Computed values

crystal & symmetry & case & functional & result \\
\hline
Ba3Sr2Cl10 & R-3m & - & hybrid DFT (HSE06) & net magnetic moment μ 0.00 μB/atom \\
Sc4Co4Ge7 & I4/mmm & - & PBEsol+DMFT at 600 K with a fixed double counting, paramagnetic & PM-state E_gap (DMFT) 0.0 eV; effective mass enhancement from dynamical mean-field theory 1.22; Sommerfeld coefficient γ per formula unit from DMFT 27.7 mJ/(mol K²); largest instantaneous local magnetic moment along one axis from DMFT 1.41 μ_B; largest long-lived local moment along one axis in paramagnetic DMFT 0.20 μ_B \\
FeAsO3 & #62 & (001)-oriented surface & r2SCAN+U & surface energy σ 0.07 J m⁻² \\
Pd4Nb5As4 & #87 & - & DFT (PBEsol) & computed electronic band gap 0.00 eV \\
In3BiTe2 & #164 & - & r2SCAN+rVV10 & G 21 GPa; Young modulus 55 GPa \\
SnGaV4C2 & #187 & - & a learned potential, quasi-harmonic to first order, on a structure that the potential relaxed and DFT didn't & orientationally averaged coefficient of linear thermal expansion α at 300 K from a machine-learned interatomic potential 8.2 ×10⁻⁶ K⁻¹; linear thermal expansivity α averaged over 300–1000 K with a machine-learned force field 9.3 ×10⁻⁶ K⁻¹; Grüneisen parameter γ at 300 K (MLIP) 1.59; constant-volume temperature derivative of pressure at 300 K from a machine-learned force field 4.17 MPa/K; α_a(300 K) from a machine-learned interatomic potential 7.4 ×10⁻⁶ K⁻¹; coefficient of thermal expansion in the b direction at 300 K calculated with a machine learning interatomic potential 7.4 ×10⁻⁶ K⁻¹ \\
YBaSb & #139 & spin-unpolarized & DFT (r2SCAN) & E_f -1.00 eV per atom \\
V2Y2O7 & #227 & - & r2SCAN+U & G 97 GPa; Young modulus 253 GPa \\
Y2P4O13 & #20 & - & hybrid DFT (HSE06) & computed electronic band gap 7.61 eV \\
MgKP & #129 & (001)-oriented surface & DFT (r2SCAN) & surface energy σ 0.18 J m⁻² \\
IrZnF6 & #148 & - & DFT (r2SCAN) & E_f -2.01 eV per atom \\
PtPdGe & #129 & - & DFT (r2SCAN) & calculated density 13.01 g/cm3; ΔE vs. competing phases 35 meV atom⁻¹; cohesive energy per atom 5.00 eV per atom; DOS at the Fermi level 0.16 per eV per atom \\
CrMn5O8 & #12 & - & r2SCAN+U & E_f -2.12 eV per atom \\
Bi4O7 & #2 & - & r2SCAN+rVV10 & E_f -1.26 eV per atom \\
Co3Fe2 & #139 & (105)-oriented surface & DFT (r2SCAN) & E_vac − E_F 4.88 eV \\
CaGe4O9 & #5 & - & DFT (r2SCAN) & net magnetic moment μ 0.00 μB/atom \\